First-principles data

Formula; Space group; Theory; Result
PdNi2; No. 139; r2SCAN; "C11 305 GPa; C12 127 GPa; C13 177 GPa; C33 243 GPa; C44 126 GPa; C66 73.2 GPa"
phenakite-type lithium zinc phosphate; -; r2SCAN; "distance between the nearest phosphorus and oxygen atoms 1.54 Å; distance between the nearest lithium and oxygen atoms 1.91 Å; distance between the nearest zinc and oxygen atoms 1.93 Å"
Ti2Ge; No. 194; r2SCAN; "C11 257 GPa; C12 104 GPa; C13 55.9 GPa; C33 289 GPa; C44 74.6 GPa"
AgNpI6; C2/m; r2SCAN+rVV10; N(EF) including spin-orbit coupling 0.35 per eV per atom
ZnPdY2; No. 123; r2SCAN; B0 79 GPa
Al3Co2V; No. 123; r2SCAN; "distance between the nearest cobalt and aluminum atoms 2.44 Å; NN V–V separation 2.76 Å"
Rb2IrNb3O12; R-3m; r2SCAN; "orbital-resolved DOS at EF for Ir 5d (eV⁻¹ per Ir atom) 1.73; orbital-resolved DOS at EF for Nb 4d (eV⁻¹ per Nb atom) 0.036; orbital-resolved DOS at EF for O 2p (eV⁻¹ per O atom) 0.31"
NiZr3N; No. 63; r2SCAN; "bare conduction-electron plasma energy Ep 3.30 eV; minimum unscreened plasma energy over polarizations 2.76 eV; energy of the lowest plasmon mode 16.58 eV; Q_LSP (−ε′/ε″) at 633 nm 0.20; solar absorptance αs (opaque) 45 %; VLT (10 nm film) 30 %"
Sn3CuSr3; No. 12; r2SCAN; "average volume of strontium atoms by Bader partitioning 21.6 Å^3; average volume of copper atoms by Bader partitioning 22.6 Å^3; average volume of tin atoms by Bader partitioning 41.8 Å^3"
double perovskite WMgLaNaO6; No. 12; r2SCAN shifted to the HSE06 gap; "absorption threshold for vertical transitions at α = 1 μm⁻¹ 4.87 eV; computed absorption onset energy minus bandgap 0.25 eV; absorption threshold for vertical transitions at α = 10 μm⁻¹ 5.22 eV; direct absorption coefficient at 589 nm 0.00 per μm; theoretical maximum power conversion efficiency of a 0.5 μm thick solar cell from direct absorption 0.0 %"
ThY2; No. 166; r2SCAN; density of states at the Fermi level 1.12 per eV per atom
LiNa2OCl; No. 123; r2SCAN; "electron density-of-states effective mass 0.43 m₀; Nc at 300 K 7e+18 per cm³; energy offset of the second conduction band from the first 2.55 eV; hole effective mass mp* 6.8 m₀; valence-band density-of-states effective mass 18 m₀; VB effective density of states at 300 K 1.9e+21 per cm³"
PbLa2Br2; R-3m; r2SCAN+rVV10; E(VB) − E(VB−1) 0.00 eV
BiLa6S4; No. 63; r2SCAN+rVV10; "C11 112 GPa; C12 58.1 GPa; C13 47.8 GPa; C22 92.2 GPa; C23 56.0 GPa; C33 111 GPa"
MgAlO(PO4); P21/c; r2SCAN + spin-orbit coupling; "hole-band spin splitting 0.00 meV; linear-in-k valence-band spin-splitting parameter 0.00 eV Å; spin-orbit-induced spin splitting in the conduction band 0.00 meV; linear spin-splitting coefficient of the conduction band 0.00 eV Å"
Y6Ir2In; Immm; r2SCAN; "NN Ir–Ir separation 2.64 Å; distance between the nearest yttrium and iridium atoms 2.76 Å; distance between the nearest yttrium and indium atoms 3.16 Å"